compound, space group, theory, remark, calculated Eg [eV], measured
monoclinic Tb3Si2O6Cl5, C2/m, DFT (r2SCAN), 4f levels left out, 5.2, -
orthorhombic HgZnS2, Pmn21, DFT (r2SCAN), -, 0.9, -
monoclinic LaBi5O9, Cm, r2SCAN+rVV10, -, 1.5, -
1212-type TlBa2YCu2O7, -, DFT (r2SCAN), -, 0.4, -
6H-rubidium magnesium hydride, -, DFT (r2SCAN), -, 3.3, -
rhombohedral bismuth triiodide, -, r2SCAN+rVV10, -, 2.7, band gap 1.7 eV (direct)
SbS2, C2/m, r2SCAN+rVV10, -, 1.3, -
monoclinic Sr8PtSi2O14, C2, DFT (r2SCAN), -, 2.7, -
Nb2CS MAX phase, -, DFT (r2SCAN), -, 0.0, "band gap 0 eV (a metal, no gap)"
tetragonal Zr2TiO6, P42/mnm, DFT (r2SCAN), -, 3.0, -
tetragonal YMn2Ge2, I4/mmm, DFT (r2SCAN), -, 0.0, -
rhombohedral Mg2ZnWO6, R3, DFT (r2SCAN), -, 3.4, -
monoclinic sodium yttrium sulfate, P21/m, DFT (r2SCAN), -, 6.1, -
MoO3, Pc, r2SCAN+rVV10, -, 1.6, MoO3 (Pnma): band gap 2.9 eV
ZnNiSnF6, P312, r2SCAN+U, -, 3.7, -
orthorhombic CsLa2CuSe4, Cmcm, r2SCAN+rVV10, -, 1.2, -